| Formula | Symmetry | Case | Functional | Remark | Result |
|---|---|---|---|---|---|
| β-trisilicon tetranitride | - | As_N, on N bonded to 3 Si at 1.74 Å on average, magnetization 0 μB per cell at charge 0 and 1 μB per cell at charge -1 | r2SCAN | one charge is never the lowest (negative U); from an extrapolated curve; such barriers missed their lab check, and real ones can be far lower | classical e⁻ capture barrier (CCD curve crossing, q_initial = 0) 0.21 eV; Marcus electron-capture barrier, q = 0 0.23 eV; ΔEb for h⁺ capture (Marcus), initial charge state -1 1.21 eV |
| monoclinic hafnium(IV) oxide | P2_1/c, monoclinic | Cu_i, spin state with total moment 1 μB for defect charge +2 and 0 μB for defect charge +1 | HSE06 | one vibration describes it poorly; such barriers missed their lab check, and real ones can be far lower | classical e⁻ capture barrier (CCD curve crossing, q_initial = +2) 2.07 eV; Marcus electron-capture barrier, q = +2 0.37 eV |
| low quartz (silicon(IV) oxide) | - | O_i, total magnetization (μB): 1 for q = -1, 0 for q = -2, metastable minimum for q = -1 | HSE06 | from an extrapolated curve; such barriers missed their lab check, and real ones can be far lower | classical hole trapping barrier from configuration-coordinate potential energy curves, defect charge -2 before capture 1.17 eV |
| GaN (gallium mononitride) | - | Ge_N, total magnetization (μB): 0 for q = +5, 1 for q = +4, metastable minimum for q = +5 | DD-r2SCAN | it has rearranged away from the named sites; the same atoms are lower as another defect; one charge is never the lowest (negative U); an unsure charge correction; such barriers missed their lab check, and real ones can be far lower | classical hole trapping barrier from configuration-coordinate potential energy curves, defect charge +4 before capture 0.12 eV; ΔEb for h⁺ capture (Marcus), initial charge state +4 0.12 eV |
| monoclinic InGaZnO4 (indium gallium zinc oxide) | P2/m, monoclinic | Cr_Ga, cation-ordered structure, total magnetic moment 1 μB for q = +2 and 2 μB for q = +1 | HSE06 | the carrier changes its orbital on the way; such barriers missed their lab check, and real ones can be far lower | classical e⁻ capture barrier (CCD curve crossing, q_initial = +2) 0.50 eV; Marcus electron-capture barrier, q = +2 0.55 eV; classical hole trapping barrier from configuration-coordinate potential energy curves, defect charge +1 before capture 0.09 eV; ΔEb for h⁺ capture (Marcus), initial charge state +1 0.09 eV |
| InP (indium monophosphide) | - | O_P, spin state with total moment 0 μB for defect charge +1 and 1 μB for defect charge 0 | HISS | such barriers missed their lab check, and real ones can be far lower | classical e⁻ capture barrier (CCD curve crossing, q_initial = +1) 0.07 eV; Marcus electron-capture barrier, q = +1 0.07 eV |
| Si (elemental silicon) | - | Zn_Si-Ni_i associate, spin state with total moment 2 μB for defect charge 0 and 1 μB for defect charge -1 | HISS | the spin is unsure; from an extrapolated curve; such barriers missed their lab check, and real ones can be far lower | classical e⁻ capture barrier (CCD curve crossing, q_initial = 0) 0.73 eV; classical hole trapping barrier from configuration-coordinate potential energy curves, defect charge -1 before capture 1.19 eV |
| alpha-Al2O3 | R-3c | interstitial Au, net spin 0 μB at charge +3 and 1 μB at charge +2, in a metastable form at charge +2 | DD-r2SCAN | the same atoms are lower as another defect; one vibration describes it poorly; such barriers missed their lab check, and real ones can be far lower | classical hole trapping barrier from configuration-coordinate potential energy curves, defect charge +2 before capture 1.27 eV |
| 4H-carborundum | - | Vac_C-Vac_C associate, first defect on the hexagonal (h) and second on the cubic (k) C site, net magnetic moment 1 μB when the charge is +3 and 0 μB when it is +2 | r2SCAN | the pair isn't bound at some charges; one vibration describes it poorly; such barriers missed their lab check, and real ones can be far lower | classical hole trapping barrier from configuration-coordinate potential energy curves, defect charge +2 before capture 0.14 eV; ΔEb for h⁺ capture (Marcus), initial charge state +2 0.09 eV |
| bixbyite In2O3 | Ia-3 | vacancy of O next to interstitial H, net spin 0 μB at charge +3 and 1 μB at charge +2 | r2SCAN | one charge is never the lowest (negative U); the pair isn't bound at some charges; from an extrapolated curve; such barriers missed their lab check, and real ones can be far lower | classical e⁻ capture barrier (CCD curve crossing, q_initial = +3) 0.00 eV; Marcus electron-capture barrier, q = +3 0.01 eV |